crystal; case; theory; remark; log10 of the net rate per site in s⁻¹, ignoring competing reactions (150 °C); log10 of the net rate per site in s⁻¹, ignoring competing reactions (250 °C); log10 of the net rate per site in s⁻¹, ignoring competing reactions (350 °C); log10 of the net rate per site in s⁻¹, ignoring competing reactions (450 °C)
amorphous MoO3 with 4.1 OH per nm² (a model of molybdenum's native oxide); "reaction Ru(EtCp)2 → C14H17Ru* + H* (by C-H scission; Ru(EtCp)2 = bis(ethylcyclopentadienyl)ruthenium), 1.46 nm² cell, gas at 10 Pa"; transition-state theory on optB88-vdW//r²SCAN+rVV10; "r2SCAN+rVV10 missed its lab check on sticking probabilities; a by-product's leaving isn't counted; a lower path may exist; an electron probably moves on adsorption; its electronic state is in doubt; one patch of a glass that a learned potential made; the adsorbed molecule is an ion; the product can fall back, so it assumes a further step that takes 1 s; with estimated vibrations"; -5.7; -4.3; -4.3; -5.5